{"formula": "Hf2CaSrO6", "sg": "P4/mmm", "xc": "SevenNet-l3i5 (machine-learned potential)", "cell volume per atom [Å^3/atom]": 14}